{"formula": "orthorhombic Y2Sc4In2CN7", "sg": "Fdd2", "case": "far pair", "xc": "r2SCAN meta-GGA", "remark": "doubtful: the moment doesn't fit the electron count, so bands are partly filled on this k-mesh", "net spin magnetization integrated over the cell [μB]": 1.26, "highest spin moment of any atom [μB]": 0.230}
{"formula": "rutile GeO2", "sg": "P42/mnm", "case": "N substituting for O, 1 in 16", "xc": "r2SCAN+rVV10", "net spin magnetization integrated over the cell [μB]": 1, "highest spin moment of any atom [μB]": 0.622}
{"formula": "As2Si3O9", "sg": "P63/m", "case": "neutral As vacancy, 28-atom cell", "xc": "DFT-LDA", "net spin magnetization integrated over the cell [μB]": 3, "highest spin moment of any atom [μB]": 0.885}
{"formula": "rhombohedral Mg4MnO5", "sg": "R-3m", "case": "neutral missing oxygen atom (v_O) (site 3 of 3), 40-atom cell", "xc": "DFT (PBE)", "net spin magnetization integrated over the cell [μB]": 20, "highest spin moment of any atom [μB]": 4.433}
{"formula": "trigonal ordered Ga0.5Al0.5N", "sg": "P3m1", "case": "manganese atom occupying an aluminum lattice site (Mn_Al) (site 2 of 3), 1 in 12", "xc": "vdW-DF-C09", "net spin magnetization integrated over the cell [μB]": 4, "highest spin moment of any atom [μB]": 3.530}
{"formula": "K2TaNbO6", "sg": "P4/mmm", "case": "Ru substituting for Nb, 1 in 4", "xc": "r2SCAN+D3(BJ)-ATM", "net spin magnetization integrated over the cell [μB]": 3, "highest spin moment of any atom [μB]": 1.490}
{"formula": "trigonal ordered MoS0.5SeTe0.5", "sg": "P3m1", "case": "bromine atom occupying a selenium lattice site (Br_Se) (site 1 of 2), 1 in 8", "xc": "DFT-LDA", "remark": "doubtful", "net spin magnetization integrated over the cell [μB]": 0.000, "highest spin moment of any atom [μB]": 0.000}
{"formula": "rhombohedral silver tantalate", "sg": "R-3c", "case": "neutral missing silver atom (v_Ag), 40-atom cell", "xc": "DFT (PBEsol)", "remark": "doubtful: the moment doesn't fit the electron count, so bands are partly filled on this k-mesh", "net spin magnetization integrated over the cell [μB]": 0.524, "highest spin moment of any atom [μB]": 0.050}
{"formula": "lithium fluoride", "case": "neutral missing fluorine atom (v_F), 32-atom cell", "xc": "PBE+D3(BJ)", "net spin magnetization integrated over the cell [μB]": 1, "highest spin moment of any atom [μB]": 0.137}
{"formula": "rhombohedral La2FeAlO6", "sg": "R-3", "case": "neutral missing lanthanum atom (v_La), 40-atom cell", "xc": "PBE+U", "net spin magnetization integrated over the cell [μB]": 17, "highest spin moment of any atom [μB]": 4.244}
{"formula": "rhombohedral AlBAsSb", "sg": "R3m", "case": "neutral missing arsenic atom (v_As), 28-atom cell", "xc": "DFT (PBE)", "net spin magnetization integrated over the cell [μB]": 0.996, "highest spin moment of any atom [μB]": 0.241}
{"formula": "trigonal HfSiC2", "sg": "P3m1", "case": "lanthanum atom occupying a hafnium lattice site (La_Hf) (site 3 of 3), 1 in 12", "xc": "rSCAN", "net spin magnetization integrated over the cell [μB]": 1, "highest spin moment of any atom [μB]": 0.375}
{"formula": "MgMn4O6", "sg": "P-1", "case": "Cr substituting for Mn (site 1 of 2), 1 in 12", "xc": "DFT (PBEsol)", "net spin magnetization integrated over the cell [μB]": 3, "highest spin moment of any atom [μB]": 3.605}
{"formula": "α-tungsten trioxide", "sg": "P4/ncc", "case": "nitrogen atom occupying an oxygen lattice site (N_O) (next to 1 W), 4.17% N", "xc": "DFT (PBEsol)", "remark": "doubtful: the cell isn't fully relaxed", "net spin magnetization integrated over the cell [μB]": 1, "highest spin moment of any atom [μB]": 0.325}
{"formula": "monoclinic ordered Cd0.8Zn0.2S0.6Se0.4", "sg": "Cm", "case": "phosphorus atom occupying a sulfur lattice site (P_S) (site 1 of 3), 1 in 9", "xc": "r2SCAN meta-GGA", "remark": "doubtful: the moment doesn't fit the electron count, so bands are partly filled on this k-mesh", "net spin magnetization integrated over the cell [μB]": 0.548, "highest spin moment of any atom [μB]": 0.079}
{"formula": "Ga4P3N", "sg": "Amm2", "case": "neutral N vacancy, 32-atom cell", "xc": "DFT-LDA", "remark": "doubtful", "net spin magnetization integrated over the cell [μB]": 0.140, "highest spin moment of any atom [μB]": 0.004}
{"formula": "tetragonal PbTiO3", "sg": "P4mm", "case": "Sb substituting for Pb, 12.5% Sb", "xc": "PBE+U", "remark": "doubtful", "net spin magnetization integrated over the cell [μB]": 0.000, "highest spin moment of any atom [μB]": 0.000}
{"formula": "inverse spinel magnesium orthostannate", "sg": "Imma", "case": "copper atom occupying a magnesium lattice site (Cu_Mg) (4-fold site), 1 in 8", "xc": "DFT-LDA", "net spin magnetization integrated over the cell [μB]": 1, "highest spin moment of any atom [μB]": 0.608}
{"formula": "monoclinic iron arsenic sulfide", "sg": "P2_1/c", "case": "tin atom occupying an arsenic lattice site (Sn_As), 25% Sn", "xc": "DFT (PBEsol)", "remark": "doubtful", "net spin magnetization integrated over the cell [μB]": 0.296, "highest spin moment of any atom [μB]": 0.101}
{"formula": "CuGaW2O8", "sg": "P2", "case": "N substituting for O (site 3 of 4), 6.25% N", "xc": "r2SCAN+D3(BJ)", "net spin magnetization integrated over the cell [μB]": 1, "highest spin moment of any atom [μB]": 0.462}
{"formula": "rhombohedral NiFeSb", "sg": "R3m", "case": "cobalt atom occupying a nickel lattice site (Co_Ni), 1 in 8", "xc": "r2SCAN meta-GGA", "remark": "doubtful: the moment doesn't fit the electron count, so bands are partly filled on this k-mesh", "net spin magnetization integrated over the cell [μB]": 0.717, "highest spin moment of any atom [μB]": 3.302}
{"formula": "α-sodium molybdate", "case": "tantalum atom occupying a molybdenum lattice site (Ta_Mo), 1 in 8", "xc": "SCAN", "net spin magnetization integrated over the cell [μB]": 1, "highest spin moment of any atom [μB]": 0.199}
{"formula": "monoclinic LiCuAl10O16", "sg": "P2/m", "case": "neutral fluorine at an interstitial site (F_i), 28-atom cell", "xc": "PBE+D4", "remark": "doubtful: the run may have ended in a false, metastable or unconverged electronic or spin state", "net spin magnetization integrated over the cell [μB]": 0.000, "highest spin moment of any atom [μB]": 0.000}
{"formula": "ferroelectric lithium tantalate", "sg": "R3c", "case": "tungsten atom occupying a tantalum lattice site (W_Ta), 1 in 8", "xc": "r2SCAN meta-GGA", "remark": "doubtful", "net spin magnetization integrated over the cell [μB]": 0.333, "highest spin moment of any atom [μB]": 0.227}
{"formula": "hexagonal Zn3SSe2", "sg": "P6_3mc", "case": "iodine atom occupying a selenium lattice site (I_Se) (site 1 of 2), 25% I", "xc": "DFT (PBE)", "remark": "doubtful", "net spin magnetization integrated over the cell [μB]": 0.469, "highest spin moment of any atom [μB]": 0.114}
{"formula": "HCaOCl", "sg": "P63mc", "case": "P substituting for O, 25% P", "xc": "r2SCAN meta-GGA", "remark": "doubtful: the moment doesn't fit the electron count, so bands are partly filled on this k-mesh", "net spin magnetization integrated over the cell [μB]": 0.844, "highest spin moment of any atom [μB]": 0.383}
{"formula": "gallium arsenide", "case": "iron atom occupying a gallium lattice site (Fe_Ga), 1 in 16", "xc": "DFT (PBE)", "remark": "doubtful: the moment doesn't fit the electron count, so bands are partly filled on this k-mesh", "net spin magnetization integrated over the cell [μB]": 3.889, "highest spin moment of any atom [μB]": 2.951}
{"formula": "hexagonal WSSe", "sg": "P-6m2", "case": "neutral tungsten-on-selenium antisite defect (W_Se), 24-atom cell", "xc": "DFT-LDA", "remark": "doubtful", "net spin magnetization integrated over the cell [μB]": 0.103, "highest spin moment of any atom [μB]": 0.058}
{"formula": "triclinic ordered Sn0.5Ge0.5P2O7", "sg": "P1", "case": "silicon atom occupying a phosphorus lattice site (Si_P) (site 3 of 4), 25% Si", "xc": "SCAN", "net spin magnetization integrated over the cell [μB]": 1, "highest spin moment of any atom [μB]": 0.272}
{"formula": "orthorhombic Rb2MnS2", "sg": "Ibam", "case": "neutral missing sulfur atom (v_S), 30-atom cell", "xc": "r2SCAN meta-GGA", "remark": "not the ground state", "net spin magnetization integrated over the cell [μB]": 30, "highest spin moment of any atom [μB]": 4.237}
{"formula": "geikielite (magnesium titanate)", "case": "antimony atom occupying a titanium lattice site (Sb_Ti), 1 in 8", "xc": "DFT (PBE)", "net spin magnetization integrated over the cell [μB]": 1, "highest spin moment of any atom [μB]": 0.107}
{"formula": "Cu2ScAlO4", "sg": "P2/m", "case": "neutral Cu-on-Al antisite, 32-atom cell", "xc": "DFT (PBEsol)", "net spin magnetization integrated over the cell [μB]": 1.977, "highest spin moment of any atom [μB]": 0.674}